ZrSnS2Te2 (space group P-3m1), neutral V_S, 24-atom cell; r2SCAN+D3(BJ); DOS near EF (about ±0.4 eV) 0.468 states/eV per atom
Nb4NiInC2 (space group P-6m2); HSE06; DOS near EF (about ±0.4 eV) 0.369 states/eV per atom
Y6FeTe2 (space group P-62m), Se_Te, 1 in 6; PBEsol; DOS near EF (about ±0.4 eV) 1.044 states/eV per atom; DOS spin polarization near EF -0.43 %; total spin magnetic moment of the cell 1.256 μ_B; maximum local spin moment 1.005 μ_B
W3MoSi2C6 (space group P3m1), neutral C vacancy (site 6 of 6), 48-atom cell; v2-sregTM; DOS near EF (about ±0.4 eV) 0.445 states/eV per atom
Cu3AlS4 (space group I-42m); optB88-vdW; DOS near EF (about ±0.4 eV) 0.598 states/eV per atom
Ta2CSeTe (space group P3m1), P_C, 1 in 7; MVS; DOS near EF (about ±0.4 eV) 0.239 states/eV per atom
La5SnGe2 (space group Fmmm), neutral V_La (8-fold site), 32-atom cell; PBEsol (remark: doubtful: this method may have relaxed the cell to another structure than the given one); DOS near EF (about ±0.4 eV) 1.010 states/eV per atom
GaB4P5 (space group R3m), Sn_Ga, 1 in 4; PBEsol; DOS near EF (about ±0.4 eV) 0.166 states/eV per atom